| Crystal | Space group | Theory | Average volume per atom [Å^3/atom] |
|---|---|---|---|
| K2CdPdF6 | Fm-3m | r²SCAN | 16.3 |
| Rb5CuO2Te | P4/mmm | r²SCAN+rVV10 | 32.0 |